TASK predicts that V_As with 2 H added near the interface of Al2O3 on As-terminated In0.5Ga0.5As(001) (in the In0.5Ga0.5As, 1.1 Å away from interface 1 with Al2O3, top (001) face, arsenic termination) (remark: one site in one model; one charge is only metastable; the passivant doesn't stay bonded at the defect; its depth differs with its charge; the same calculation in HSE06 missed its lab check) has a thermodynamic charge-state transition energy (+5/+4) from the valence band top of In0.5Ga0.5As of -0.12 eV, a thermodynamic charge-state transition energy (+5/+3) from the valence band top of In0.5Ga0.5As of -0.85 eV, a thermodynamic charge-state transition energy (+4/+3) from the valence band top of In0.5Ga0.5As of -1.57 eV, a thermodynamic charge-state transition energy (+3/+1) from the valence band top of In0.5Ga0.5As of -0.77 eV and a thermodynamic charge-state transition energy (+2/+1) from the valence band top of In0.5Ga0.5As of -1.69 eV.
RPBE//r2SCAN+rVV10 gives initially bare W(110), after adsorbing 14.2 S per nm² (0.85 nm² cell) (remark: a rebuilt layer, which a real surface needn't reach; r2SCAN+rVV10 missed its lab check on level shifts) a WF of 6.18 eV and a ΔΦ relative to the unmodified surface of 1.53 eV.
rev-vdW-DF2 predicts that Cl atom transfer from adsorbed MoCl4 to the Si-terminated Mo5Si3(110) surface, leaving MoCl3* (remark: this method missed its lab check; the path may not begin at the reactant's pose; it probably has a faster way to split) has a saddle-point energy with respect to the gaseous reactant of -3.61 eV.
ωB97X-V gives the transition state of the gas-phase protolysis MoH2(O)Cl2 + H2 → MoH3(O)Cl + HCl (singlet path) an incipient H–Cl bond distance of 1.67 angstrom and a Mayer bond order between the bond-forming H and Cl atoms of 0.32.
r2SCAN+rVV10 gives a normal Si-O bond in the near-interface region of the HfO2/Si(001) stack (0.1 Å into the Si from interface 2, the lower (001) face of Si against HfO2, total charge 0, reaction: Si-O + H2 → Si-H + H-O) (remark: one path at one site in one model; the products have a lower arrangement; not checked against measurements) a reverse barrier of 0.65 eV and a reaction energy of 1.63 eV.
BEEF-vdW on rev-vdW-DF2 geometries gives an ordered monolayer of the alcohol C4H10O (R-OH → RO* + ½ H2, R = butyl) on (111) face of bare gold (remark: this kind of calculation missed its lab check; without the herringbone reconstruction) a packing density with the lowest energy per molecule among 3.92, 4.58 and 5.49 of 4.58 molecules/nm².
harmonic transition-state theory on rev-vdW-DF2 predicts that the reaction SiFI2* → SiFI* + I* on Si-terminated HfSi(210) (axes b < c < a) (remark: this method missed its lab check on barriers) has a 200 °C forward rate constant, log10(k/s⁻¹) of 11.7, a 300 °C forward rate constant, log10(k/s⁻¹) of 11.8, a 400 °C forward rate constant, log10(k/s⁻¹) of 12.0 and a log10 of the backward rate constant in site⁻¹ s⁻¹ at 300 °C and unit coverages of 12.2.
ωB97M-V/C-PCM//B3LYP-D4 gives the Si–Si oxidation reaction between the HO2⁻ anion and the Si(SiH3)F2–SiH3 molecular cluster model of silicon in water (4 additional explicit water molecules, 1 M etchant, stepwise oxidation) (remark: this method missed its lab check) a G(reactant complex) − G(separated reactants) at 25 °C of 15.2 kJ/mol, a ΔG of the adduct intermediate with respect to the separate reactants at 25 °C of -54.3 kJ/mol, a TS2 free energy relative to the sum of the isolated reactants (Si-O forms as Si-Si and O-O break with H transfer, T = 25 °C) of -19.1 kJ/mol and a G_rel of the product complex (25 °C, reference: infinitely separated reactants) of -606.5 kJ/mol.
r2SCAN predicts that a pair made of a C dopant on a N site and a Si dopant on a B site in hexagonal BN (experimental lattice constants, q = 0) (remark: such values missed their lab check) has a N 1s core-electron binding energy shift ΔCEBE referenced to defect-free bulk (initial-state model, mean of 2 atoms at a distance of 2.2 Å from the defect centre) of 0.27 eV, a N 1s core-electron binding energy shift ΔCEBE referenced to defect-free bulk (initial-state model, mean of 2 atoms at a distance of 2.6 Å from the defect centre) of -0.03 eV, a N 1s core-electron binding energy shift ΔCEBE referenced to defect-free bulk (initial-state model, mean of 2 atoms at a distance of 3.1 Å from the defect centre) of -0.35 eV and a N 1s E_B(defective) − E_B(pristine) in the initial-state picture for an atom 3.7 Å from the defect centre of 0.37 eV.
HSE06 predicts that Mg on Al's site next to Ti on Al's site in wurtzite AlN in P63mc (in its lowest form at each charge) (remark: not checked against measurements) has a change in defect formation energy at -1.5% volumetric strain under hydrostatic deformation, charge state -1, Fermi level at the VBM of 191 meV, a change in defect formation energy at +1.5% volumetric strain under hydrostatic deformation, charge state -1, Fermi level at the VBM of -190 meV, a change in defect formation energy at -2% biaxial strain in the (001) plane for charge state -1, with the Fermi level at the VBM of 697 meV, a change in defect formation energy at +2% biaxial strain in the (001) plane for charge state -1, with the Fermi level at the VBM of -739 meV, a formation energy at -1% strain under [100] uniaxial stress relative to the unstrained crystal, charge state -1, energetically most favourable orientation, Fermi level at the valence band maximum of 124 meV and a formation energy at +1% strain under [100] uniaxial stress relative to the unstrained crystal, charge state -1, energetically most favourable orientation, Fermi level at the valence band maximum of -138 meV.
HSE06 on r2SCAN+rVV10 geometries predicts that lanthanum and molybdenum co-doped ZrO2, monoclinic P21/c polymorph, 6.25% and 3.12% of cation sites respectively (cell and ions relaxed to zero stress, single Zr29La2MoO64 SQS cell) (remark: not checked against measurements) has a relative energy (polar Pca2_1 phase = 0) of -38.0 meV per formula unit.
RPBE//r2SCAN+rVV10 gives the reaction Ga* + Hacac(g) → Ga(acac)* + H* (on O) at a top Ga atom (originally bonded to 3 O) on bare β-Ga2O3(010) (1.37 nm² cell) (remark: not checked against measurements; the surface is metastable, as it has a lower form) a reaction energy ΔE for taking up the ligand of -2.25 eV.
r2SCAN predicts that a regular Si-Si bond with added 2 F near the interface of SiO2 on relaxed Si0.5Ge0.5(001) (in the Si0.5Ge0.5, 0.7 Å away from interface 2) (remark: one site in one model; not checked against measurements) has a binding energy (positive if bound) relative to 2 separate atoms of interstitial F 8.8 Å into the Si0.5Ge0.5 (Fermi level at the VBM of Si0.5Ge0.5) of 3.37 eV, a binding energy (positive if bound) relative to 2 separate atoms of interstitial F 8.8 Å into the Si0.5Ge0.5 (Fermi level at mid-gap of Si0.5Ge0.5) of 3.81 eV and a binding energy (positive if bound) relative to 2 separate atoms of interstitial F 8.8 Å into the Si0.5Ge0.5 (Fermi level at the CBM of Si0.5Ge0.5) of 3.21 eV.
RPBE on r2SCAN+rVV10 geometries gives a shorted FeCAP made of (001)-oriented Pca21 Hf0.5Zr0.5O2 and W(110) electrodes (film thickness 8 cation layers, ordered cations, bcc W constrained to the film's in-plane lattice, abrupt junctions, one domain, P vs. cubic fluorite, top interface fully La-substituted in its last cation plane and deficient by 1/2 O per cation of that plane, P towards the substituted interface) (remark: not checked against measurements) a top-contact Schottky barrier for electrons minus that of the stoichiometric contact of -0.41 eV.
r2SCAN+rVV10//rev-vdW-DF2 predicts that NH2-covered Si/Ti-terminated Ti5Si3(0001) (slab cell with a surface area of 1.44 nm²) (remark: not checked against measurements; the surface itself rearranges; run without spin, with rev-vdW-DF2's change with spin added; the program warned about an electronic state) has a ΔE_f per adsorbate at 12.5 nm^-2 vs. NH3(g) and H2(g), mean of -0.42 eV.
DD-RSH-CAM predicts that a Mn interstitial in GaSb has a minimum Mn–Ga interatomic distance in charge state +2 of 2.75 angstrom, a minimum Mn–Ga interatomic distance in charge state +1 of 2.66 angstrom and a minimum Mn–Ga interatomic distance in charge state 0 of 2.66 angstrom.